Computed values

| crystal | space group | functional | remark | formation energy [eV per atom] |
|---|---|---|---|---|
| AlCuNiTa | F-43m, No. 216 | mBEEF | - | -0.32 |
| AuBa4Cu3 | P-6m2, No. 187 | DFT (r2SCAN) | - | -0.22 |
| Au3In2Zr2 | R-3m, No. 166 | DFT (LDA) | doubtful: it includes the strain energy of another functional's geometry | -0.37 |
| Co3IrZr2 | R-3m, No. 166 | DFT (LDA) | doubtful: it includes the strain energy of another functional's geometry | -0.53 |
| CaP4Pd2 | I4/mmm, No. 139 | DFT-PBEsol | - | -0.62 |
| CaCd2ZnO4 | Imma | DFT (r2SCAN) | - | -1.77 |
| LaPdSb | F-43m | DFT (LDA) | - | -1.12 |
| Cd3PbSe4 | Pm-3m, No. 221 | DFT (r2SCAN) | - | -0.62 |
| AgLuPd2 | P4/mmm, No. 123 | TM | - | -0.68 |
| As2Ga2InSb | Cm, No. 8 | DFT (r2SCAN) | - | -0.30 |
| In2LaN5Sc2 | C2/m, No. 12 | DFT-PBEsol | - | -1.00 |
| ZnSnF6 | Fm-3m | LAK | - | -2.81 |
| Na2LaBiS4 | P2/m | PET-OMat-S (machine-learned potential) | - | -1.31 |
| SrCa2P2 | P-3m1 | PET-OMAD-S+D3(BJ) (machine-learned potential) | - | -1.19 |
| BeCu2SiTe4 | I-4 | DFT (r2SCAN) | - | -0.21 |
| BePbS4Zn2 | I-42m, No. 121 | hybrid DFT (HSE06) | - | -0.79 |
| Cr8MgGa | P-1 | WC | doubtful: it includes the strain energy of another functional's geometry | 0.16 |
| Ag2Au7Cu | C2, No. 5 | PET-OMat-S (machine-learned potential) | - | -0.04 |
| Ta2Mo3Ni | R-3m | DFT-PBEsol | - | -0.01 |
| F6MnPb | R-3m, No. 166 | vdW-DF-C09 | doubtful: it includes the strain energy of another functional's geometry | -2.57 |
| Ca3Fe2O9Pb | P-3m1, No. 164 | vdW-DF2 | doubtful: it includes the strain energy of another functional's geometry | -2.20 |
| tantalum diantimonide | P4/nmm, No. 129 | PET-OMAD-S (machine-learned potential) | - | 0.09 |
| MnRu3Sn8 | P422 | MS2 | doubtful: it includes the strain energy of another functional's geometry | -0.23 |
| GeSe4Si3Ti4 | I-42m, No. 121 | OFR2 | - | -0.90 |